Calculated properties

PBEsol predicts that C2 Nb1 Si1 W2 in Cm has a longitudinal wave speed cL in a polycrystal of 5.772 km/s, a S-wave velocity of the polycrystalline material of 2.965 km/s and an elastic-constant Debye temperature TD of 428.6 K.
PBEsol predicts that B4 Hf1 Mo1 in Immm has a longitudinal wave speed cL in a polycrystal of 7.830 km/s, a S-wave velocity of the polycrystalline material of 4.843 km/s and an elastic-constant Debye temperature TD of 760.9 K.
MACE-MPA-0 (machine-learned potential) predicts that ordered Hf0.5Zr0.5Ni2 in F-43m has a longitudinal wave speed cL in a polycrystal of 5.055 km/s, a S-wave velocity of the polycrystalline material of 2.647 km/s and an elastic-constant Debye temperature TD of 366.4 K.
PET-OMat-S+D3(BJ) (machine-learned potential) predicts that GaVO4 (gallium orthovanadate) in F-43m has a longitudinal wave speed cL in a polycrystal of 7.158 km/s, a S-wave velocity of the polycrystalline material of 2.870 km/s and an elastic-constant Debye temperature TD of 340.1 K.
PBEsol gives Ca2 Pd1 Zn2 in Immm a longitudinal wave speed cL in a polycrystal of 4.145 km/s, a S-wave velocity of the polycrystalline material of 2.164 km/s and an elastic-constant Debye temperature TD of 260.4 K.
HISS predicts that Li1 Na2 Rh3 Sn3 Zr3 in Imm2 has a longitudinal wave speed cL in a polycrystal of 5.372 km/s, a S-wave velocity of the polycrystalline material of 3.009 km/s and an elastic-constant Debye temperature TD of 385.9 K.
PET-OMAD-S (machine-learned potential) gives Ba2SrSO6 in Fm-3m a longitudinal wave speed cL in a polycrystal of 5.838 km/s, a S-wave velocity of the polycrystalline material of 3.266 km/s and an elastic-constant Debye temperature TD of 454.7 K.
HSE06 gives Co1 Mn1 Ni1 Zn1 in F-43m (remark: doubtful) a longitudinal wave speed cL in a polycrystal of 4.913 km/s, a S-wave velocity of the polycrystalline material of 2.758 km/s and an elastic-constant Debye temperature TD of 390.2 K.
HISS gives K1 La1 Rb1 S1 Te3 Y1 in Pm a longitudinal wave speed cL in a polycrystal of 3.464 km/s, a S-wave velocity of the polycrystalline material of 1.995 km/s and an elastic-constant Debye temperature TD of 199.5 K.
PET-MAD-S 1.6 (machine-learned potential) gives Au3 Se4 V1 in P-43m a longitudinal wave speed cL in a polycrystal of 2.429 km/s, a S-wave velocity of the polycrystalline material of 1.268 km/s and an elastic-constant Debye temperature TD of 141.7 K.
PBEsol predicts that Al3 Pd1 Ru2 in Cmmm has a longitudinal wave speed cL in a polycrystal of 6.708 km/s, a S-wave velocity of the polycrystalline material of 3.831 km/s and an elastic-constant Debye temperature TD of 534.3 K.
SevenNet-0 (machine-learned potential) predicts that Mo1 Nb2 V1 in Fm-3m has a longitudinal wave speed cL in a polycrystal of 5.373 km/s, a S-wave velocity of the polycrystalline material of 1.869 km/s and an elastic-constant Debye temperature TD of 248.5 K.
PBEsol predicts that Ag3 Cu1 Se6 Si2 in P1 has a longitudinal wave speed cL in a polycrystal of 3.896 km/s, a S-wave velocity of the polycrystalline material of 1.789 km/s and an elastic-constant Debye temperature TD of 211.2 K.
PBEsol gives ordered Ba0.5Sr0.5Te in R3m a longitudinal wave speed cL in a polycrystal of 3.329 km/s, a S-wave velocity of the polycrystalline material of 1.855 km/s and an elastic-constant Debye temperature TD of 181.4 K.
rVV10 gives Ba2 Cl3 S3 Sr1 Tl3 in Cm a longitudinal wave speed cL in a polycrystal of 2.787 km/s, a S-wave velocity of the polycrystalline material of 1.445 km/s and an elastic-constant Debye temperature TD of 150.5 K.
PBEsol gives Al1 Cs2 Sc1 Te4 in C2 a longitudinal wave speed cL in a polycrystal of 2.148 km/s, a S-wave velocity of the polycrystalline material of 1.176 km/s and an elastic-constant Debye temperature TD of 113.3 K.
PBEsol predicts that CdZn3Te3Se in Pmm2 has a longitudinal wave speed cL in a polycrystal of 3.702 km/s, a S-wave velocity of the polycrystalline material of 1.938 km/s and an elastic-constant Debye temperature TD of 212.9 K.
PBEsol predicts that Al1 B1 Ga1 Sb3 in C222_1 has a longitudinal wave speed cL in a polycrystal of 4.701 km/s, a S-wave velocity of the polycrystalline material of 2.731 km/s and an elastic-constant Debye temperature TD of 310.1 K.
MACE-MPA-0 (machine-learned potential) predicts that In2Ga2Al2Sb5As in P1 has a longitudinal wave speed cL in a polycrystal of 3.932 km/s, a S-wave velocity of the polycrystalline material of 2.123 km/s and an elastic-constant Debye temperature TD of 225.7 K.
PBEsol gives Cu1 Ir2 Y2 in Immm a longitudinal wave speed cL in a polycrystal of 4.211 km/s, a S-wave velocity of the polycrystalline material of 1.978 km/s and an elastic-constant Debye temperature TD of 248.2 K.
PBEsol gives Ba4 Ge3 O12 Si1 in P1 a longitudinal wave speed cL in a polycrystal of 4.289 km/s, a S-wave velocity of the polycrystalline material of 2.307 km/s and an elastic-constant Debye temperature TD of 301.2 K.
PET-OMAD-S (machine-learned potential) predicts that Cl6 Cs2 S1 in Fm-3m has a longitudinal wave speed cL in a polycrystal of 2.872 km/s, a S-wave velocity of the polycrystalline material of 1.824 km/s and an elastic-constant Debye temperature TD of 193.9 K.
PET-OMat-S (machine-learned potential) predicts that In2 N1 Ni6 in Fm-3m has a longitudinal wave speed cL in a polycrystal of 4.910 km/s, a S-wave velocity of the polycrystalline material of 2.302 km/s and an elastic-constant Debye temperature TD of 335.5 K.
HSE06 predicts that ordered Zr4Al0.5In0.5 in P4/m has a longitudinal wave speed cL in a polycrystal of 4.850 km/s, a S-wave velocity of the polycrystalline material of 2.590 km/s and an elastic-constant Debye temperature TD of 306.2 K.
PET-OMat-S (machine-learned potential) predicts that Ag1 Sc1 Y1 Zn1 in F-43m has a longitudinal wave speed cL in a polycrystal of 4.261 km/s, a S-wave velocity of the polycrystalline material of 2.232 km/s and an elastic-constant Debye temperature TD of 266.6 K.
PBEsol gives Ag3 As1 K3 P1 in R3m a longitudinal wave speed cL in a polycrystal of 3.188 km/s, a S-wave velocity of the polycrystalline material of 1.675 km/s and an elastic-constant Debye temperature TD of 187.7 K.
PET-OMat-S (machine-learned potential) gives La1 Ni4 Sr1 in F-43m a longitudinal wave speed cL in a polycrystal of 4.019 km/s, a S-wave velocity of the polycrystalline material of 1.897 km/s and an elastic-constant Debye temperature TD of 248.8 K.
PBEsol gives Hf3 Ir2 Ta1 Ti6 in R3m a longitudinal wave speed cL in a polycrystal of 4.678 km/s, a S-wave velocity of the polycrystalline material of 2.381 km/s and an elastic-constant Debye temperature TD of 308.1 K.
SevenNet-0 (machine-learned potential) gives Ba1 Cu1 In3 in Pm-3m a longitudinal wave speed cL in a polycrystal of 2.889 km/s, a S-wave velocity of the polycrystalline material of 1.258 km/s and an elastic-constant Debye temperature TD of 138.3 K.
PET-MAD-S 1.6 (machine-learned potential) predicts that ZrTiMoLi in F-43m has a longitudinal wave speed cL in a polycrystal of 5.117 km/s, a S-wave velocity of the polycrystalline material of 2.389 km/s and an elastic-constant Debye temperature TD of 311.2 K.
MACE-MPA-0 (machine-learned potential) gives Ir1 Mo2 Ti1 in F-43m a longitudinal wave speed cL in a polycrystal of 5.509 km/s, a S-wave velocity of the polycrystalline material of 2.522 km/s and an elastic-constant Debye temperature TD of 340.7 K.
EAM (force field) gives Al1 Mo1 Ni1 W1 in F-43m a longitudinal wave speed cL in a polycrystal of 4.603 km/s, a S-wave velocity of the polycrystalline material of 2.214 km/s and an elastic-constant Debye temperature TD of 297.8 K.